Formula; Symmetry; System; Method; Remark; Result
HfTiC2; Pmmn; -; PBEsol; -; "density of states within about 0.2 eV of the Fermi energy 0.149 states/eV per atom; G_Hill 181.6 GPa; Young's modulus (Voigt–Reuss–Hill average) 439.8 GPa; νH 0.211; longitudinal acoustic velocity (polycrystalline average) 7.278 km/s; vt (polycrystal) 4.404 km/s"
KCuO; I4/mmm; (001)-plane biaxial strain: +3%, cell clamped out of plane; PBEsol; without LO-TO splitting; highest phonon wavenumber at q = 0 (without LO–TO splitting) 582 cm^-1